Pd3Zn (Pmmm)
functional: GGA-PBEsol
resistivity at 300 K: 8.9 μΩ cm

Au2AgSn (P4/mmm)
functional: GGA-PBEsol
resistivity at 300 K: 11.3 μΩ cm